{"compound": "monoclinic HfO2", "space_group": "P21/c", "system": "interstitial N, charge +2, spin 1/2, about C1 symmetry, nucleus: Hf with 7 O at 2.03 to 2.43 Å, 3.28 Å from the atom with the most spin", "method": "HSE06", "remark": "the isotropic part lacks core polarization", "A_iso(¹⁷⁷Hf) [MHz]": 10.1, "axial hyperfine constant b of hafnium-177 with A∥ = a + 2b [MHz]": 1.19}